r2SCAN gives the (101) TiNb2Ga2 surface (space group P4/mbm) (12.4 Å film) an E_vac − E_F of 3.94 eV.
HSE06 gives Be2HgZnSeTe3 (space group Pmm2) a cell volume per atom of 25.5 Å^3/atom.